| compound | space group | functional | density [g/cm³] | mean distance to the nearest neighbour [Å] | lattice constant a [Å] | lattice constant c [Å] | mean distance from the In site to its first shell of neighbours [Å] |
|---|---|---|---|---|---|---|---|
| InBP2 | P-3m1 | PBE+D3(BJ) | 4.439 | 2.174 | 3.212 | 15.71 | 2.721 |